{"formula": "initially clean Ru(0001) after adsorption of 5.3 N atoms per nm²", "case": "reaction N(g) → N(surface), 0.76 nm^2 surface supercell", "xc": "rev-vdW-DF2//r²SCAN+rVV10", "remark": "r2SCAN+rVV10 missed its lab check", "coverage-averaged reaction energy, 0 → this coverage [eV]": -6.08}
{"formula": "4H-SiC", "case": "Tc-for-Si substitution, at the h site of Si, total magnetic moment 1 μ_B for q = 0 and 0 μ_B for q = -1", "xc": "HSE06", "remark": "such barriers missed their lab check, and real ones can be far lower", "classical thermal barrier for electron capture from the 1D configuration-coordinate model, starting charge state 0 [eV]": 0.28, "Marcus barrier for conduction-band electron capture by the 0 charge state [eV]": 0.25}
{"formula": "O vacancy occupied by two H in amorphous In-Ga-Zn oxide with In:Ga:Zn = 3:1:2", "case": "averaged across sites", "xc": "HSE06", "remark": "a learned potential made the glass; not checked against measurements; in r2SCAN it would probably ionise first at some sites; a larger cell would probably lower r2SCAN's barrier at most sites", "H2 formation barrier from two metal-bound H (lowest single hop, charge state 0) [eV]": 1.14}
{"formula": "HfO2 (bulk)", "sg": "P21/c", "case": "etch reaction HfO2(s) + 4 Hhfac(g) → Hf(hfac)4(g) + 2 H2O(g)", "xc": "RPBE//r²SCAN+rVV10", "remark": "only r2SCAN+rVV10 has a lab check's verdict", "ΔE_rxn per atom removed (overall reaction) [eV]": -0.11}
{"formula": "amorphous In-Ga-Zn-O (In:Ga:Zn = 1:3:6)", "case": "H atom (neighbours Ga at 1.64 Å (which has 4 O), Zn at 1.92 Å (4 O); nearest O at 2.42 and 2.48 Å) at interstitial H (charge -1; as H on metal; nearest metals Ga at 1.6 Å, Zn at 1.9 Å, Ga at 2.5 Å, Zn at 3.2 Å and Zn at 3.5 Å)", "xc": "LAK on r²SCAN geometries", "remark": "such values missed their lab check, which had only other elements; a learned potential made the glass; usually not the lowest form at this charge", "quadrupolar coupling C_Q(²H) [MHz]": 0.051, "η_Q": 0.73}
{"formula": "Rh2Si", "sg": "Pnma", "case": "0.2 at.% excess Si", "xc": "RPBE + dilute-defect thermodynamics", "remark": "the same calculation in r2SCAN missed its lab check on diffusion in compounds", "Q_eff for Rh vacancy-mediated diffusion, ∥ b, 300 °C (E_f + E_m) [eV]": 1.32, "Q_eff ∥ b (300 °C, Si antisite-vacancy pair, formation + migration) [eV]": 1.19, "effective Arrhenius activation energy at 300 °C for interstitial diffusion of Rh along [010], defect formation included [eV]": 4.96, "effective Arrhenius activation energy at 300 °C for interstitial diffusion of Si along [010], defect formation included [eV]": 2.31}
{"formula": "tetragonal WSi2(110)/TiN(111) CSL heterointerface (Ti-terminated TiN) with interstitial F", "case": "solute coverage 1 atom per 0.71 nm², 4:9 coincidence cell, 0.2° rotation, TiN strained 1.2% and 0.4%", "xc": "r2SCAN", "remark": "this method missed its lab check; an idealized interface, with no sites tried inside the TiN; the conductor would break within itself first", "Rice-Wang change in work of separation per solute atom, solute on the TiN fracture surface (negative if embrittling) [eV]": -3.89, "segregation-induced change in W_sep per unit area (solute staying on the TiN fracture surface) [J m⁻²]": -0.88}
{"formula": "a-InGaZnO4 at a low density of 4.75 g/cm³", "case": "Zn atom (neighbours O at 1.78, 1.79 and 2.34 Å; nearest metal In at 2.96 Å; 2.69 Å from the defect) at an O vacancy (charge +1; the missing O was bonded to 2 In and 1 Zn; nearest metals In at 2.0 Å, In at 2.5 Å, Zn at 2.7 Å, Ga at 3.3 Å and In at 3.6 Å)", "xc": "LAK on r²SCAN geometries", "remark": "not checked against measurements; a learned potential made the glass; the isotropic part lacks core polarization; this form is never the stable one in HSE06", "isotropic ⁶⁷Zn hyperfine coupling constant [MHz]": -41.9, "⁶⁷Zn hyperfine principal value (smallest in magnitude) [MHz]": -36.1, "⁶⁷Zn hyperfine tensor eigenvalue of second-largest magnitude [MHz]": -40.0, "zinc-67 principal hyperfine parameter A of largest magnitude [MHz]": -49.6}